formula & symmetry & theory & result \\
\hline
Sr2AlSbO6 & Fm-3m & r2SCAN, harmonic & highest Γ-point phonon frequency without LO-TO splitting (r2SCAN) 823 cm⁻¹; frequency of the most unstable phonon mode from r2SCAN (negative, or 0 if all modes are stable) -51 cm⁻¹; lowest zone-center optical phonon frequency from r2SCAN (imaginary modes shown as negative) -51 cm⁻¹; highest frequency in the r²SCAN phonon dispersion 823 cm⁻¹; softest cell-doubling zone-boundary phonon in r2SCAN (imaginary frequencies given as negative) 67 cm⁻¹; frequency of the octahedral rotation mode with the r²SCAN functional (negative means imaginary) -51 cm⁻¹ \\
O$_{6}$Pb$_{2}$SbY & Fm$\bar{3}$m, no. 225 & r2SCAN, harmonic & highest Γ-point phonon frequency without LO-TO splitting (r2SCAN) 806 cm⁻¹; frequency of the most unstable phonon mode from r2SCAN (negative, or 0 if all modes are stable) -175 cm⁻¹; lowest zone-center optical phonon frequency from r2SCAN (imaginary modes shown as negative) -175 cm⁻¹; highest frequency in the r²SCAN phonon dispersion 806 cm⁻¹; softest cell-doubling zone-boundary phonon in r2SCAN (imaginary frequencies given as negative) -167 cm⁻¹; frequency of the octahedral rotation mode with the r²SCAN functional (negative means imaginary) -175.1 cm⁻¹ \\
O$_{12}$Tl$_{6}$W & R$\bar{3}$, no. 148 & r2SCAN, harmonic & highest Γ-point phonon frequency without LO-TO splitting (r2SCAN) 797 cm⁻¹; frequency of the most unstable phonon mode from r2SCAN (negative, or 0 if all modes are stable) -47 cm⁻¹; lowest zone-center optical phonon frequency from r2SCAN (imaginary modes shown as negative) -22 cm⁻¹; highest frequency in the r²SCAN phonon dispersion 798 cm⁻¹; softest cell-doubling zone-boundary phonon in r2SCAN (imaginary frequencies given as negative) -47 cm⁻¹ \\
Ge$_{4}$Ni$_{7}$ & Imm2, no. 44 & r2SCAN, harmonic & highest Γ-point phonon frequency without LO-TO splitting (r2SCAN) 332 cm⁻¹; frequency of the most unstable phonon mode from r2SCAN (negative, or 0 if all modes are stable) -15 cm⁻¹; lowest zone-center optical phonon frequency from r2SCAN (imaginary modes shown as negative) 72 cm⁻¹; highest frequency in the r²SCAN phonon dispersion 340 cm⁻¹; softest cell-doubling zone-boundary phonon in r2SCAN (imaginary frequencies given as negative) 22 cm⁻¹ \\